First-principles data

ordered Zr₀.₅Ti₀.₅Te₂ (space group P2/m) / r2SCAN+rVV10 / average volume per atom 29.1 Å^3/atom
PbBa₄O₆ (space group R-3c) / HSE / theoretical bandgap energy 3.26 eV
orthorhombic bismuth selenide (space group Pnma), vanadium incorporated on the Bi sublattice / r2SCAN+rVV10, against HSE06's band edges / donor energy level below the bottom of the conduction band 1.11 eV / acceptor ionisation energy (E_A − E_V) 0.97 eV / depth of the deepest CTL from the closest band edge 0.56 eV / defect luminescence band maximum 0.72 eV / defect capture barrier E_b (classical) 0.52 eV
TaHf₂C₂ (space group C2/c) / r²SCAN / elastic shear modulus 139 GPa / elastic modulus 340 GPa